DFT results

We ran HSE06 on interstitial Li in B4C in Cm (remark: this charge state isn't settled) and found that its shortest Li–B separation, defect charge -1 is 1.92 Å.